DFT results

- gas-phase reaction MnBr(CO)5 → MnBr(CO)4 + CO: a collision-limit estimate on PBE0-D3(BJ) (remark: not checked against measurements) maximum possible log10 k∞ at 200 °C, k∞ in s⁻¹ 4.8, maximum possible log10 k∞ at 300 °C, k∞ in s⁻¹ 7.2, maximum possible log10 k∞ at 400 °C, k∞ in s⁻¹ 8.9
- β-Si3N4 (space group P63/m, hexagonal), carbon-on-nitrogen substitution (C_N), charge 0, spin 1/2, on the N site with 3 Si at a mean 1.73 Å, about C3h symmetry, nucleus: Si with 4 N at 1.73 to 1.74 Å, 3.38 Å from the atom with the most spin, mean of 6 alike: PBEsol on HSE06 geometries net unpaired spin inside the atomic Voronoi polyhedron 0.001 electrons
- gaseous Mo(SiMe3)F5, name: pentafluoro(trimethylsilyl)molybdenum: ωB97M-V without VV10//ωB97X-D3(BJ) dipole moment 4.51 D
- Cl_O defect in a-In-Zn-O (In/Zn = 1/3), n-type limit (E_F at the CBM), ½Cl2 and ½O2 reservoirs, O site with pre-defect bonds Zn–O 1.95, 1.98, 2.01 Å and In–O 2.22 Å: HSE06 (relaxed in HSE06) (remark: a learned potential made the glass; not checked against measurements; one site in one model) defect formation energy, q = +1 1.93 eV, defect formation energy, q = -1 4.91 eV